TaMo₄S₆Se₄ (P3m1, #156); BEEF-vdW; near-Fermi-level density of states (DOS, window half-width ≈ 0.4 eV) 0.504 states/eV per atom